{"compound": "HgTe", "space_group": "P3221, No. 154", "method": "PBE+rVV10L", "remark": "doubtful: it includes the strain energy of another functional's geometry", "heat of formation [eV atom⁻¹]": -0.08, "measured": "HgTe (F-43m): formation enthalpy -7.6 kcal/mol (298 K)"}
{"compound": "CdCl2", "space_group": "R-3m, No. 166", "method": "PBEsol+D3(BJ)", "remark": "doubtful: it includes the strain energy of another functional's geometry", "heat of formation [eV atom⁻¹]": -1.18, "measured": "formation enthalpy -391.5 kJ/mol, or -1.353 eV/atom (C19, 298.15 K)"}
{"compound": "Ti2Pt2AlAs", "space_group": "Pmn21", "method": "PET-OMAD-S (machine-learned potential)", "heat of formation [eV atom⁻¹]": -0.81}
{"compound": "ScGaBi2O6", "space_group": "R3", "method": "WC", "heat of formation [eV atom⁻¹]": -2.01}
{"compound": "NbHfV2O8", "space_group": "C222", "method": "DFT-PBEsol", "heat of formation [eV atom⁻¹]": -2.78}
{"compound": "Al5Ti", "space_group": "P-62m, No. 189", "method": "MACE-MPA-0 (machine-learned potential)", "heat of formation [eV atom⁻¹]": -0.13}
{"compound": "ordered Ba0.5Sr0.5Pb3", "space_group": "Fm-3m, No. 225", "method": "PET-OMAD-S (machine-learned potential)", "heat of formation [eV atom⁻¹]": -0.38}
{"compound": "rock-salt LaP", "space_group": "Fm-3m, No. 225", "method": "LDA+SOC", "remark": "doubtful: it includes the strain energy of another functional's geometry", "heat of formation [eV atom⁻¹]": -1.55, "measured": "formation enthalpy -72.2 kcal/mol, or -1.57 eV/atom (NaCl type)"}
{"compound": "Ga4Al4PNSb6", "space_group": "I-42m", "method": "DFT-PBEsol", "heat of formation [eV atom⁻¹]": -0.04}
{"compound": "MgSn3O4", "space_group": "I4mm", "system": "sheet, 1 layer", "method": "PBE+D3(BJ)", "heat of formation [eV atom⁻¹]": -1.45}
{"compound": "Zn2Cd2Mg2SO5", "space_group": "Cm, No. 8", "method": "PBE+D3(BJ)", "heat of formation [eV atom⁻¹]": -1.53}
{"compound": "ordered Mg0.25Cd0.5Hg0.25Se", "space_group": "Cm, No. 8", "method": "PET-MAD-S 1.6 (machine-learned potential)", "heat of formation [eV atom⁻¹]": -0.81}
{"compound": "Ru2TaTi", "space_group": "P4/mmm, No. 123", "method": "WC", "remark": "doubtful: it includes the strain energy of another functional's geometry", "heat of formation [eV atom⁻¹]": -0.54}
{"compound": "Sn2Si2S2Te3Se3", "system": "sheet", "method": "DFT-PBEsol", "heat of formation [eV atom⁻¹]": -0.21}
{"compound": "ordered Hf0.5Ti0.5GeO4", "space_group": "I-4m2, No. 119", "method": "WC", "heat of formation [eV atom⁻¹]": -2.56}
{"compound": "MoReSe4", "space_group": "Cm", "system": "sheet, 1 layer", "method": "DFT-PBEsol", "remark": "doubtful: it includes the strain energy of another functional's geometry", "heat of formation [eV atom⁻¹]": -0.37}